DFT results

* rhombohedral Cd2Ga2S5 (No. 160): r2SCAN+rVV10 magnetic moment 0.00 μB per atom
* Sr16Al24O49Se3 (F-43m): r2SCAN meta-GGA magnetic moment 0.00 μB per atom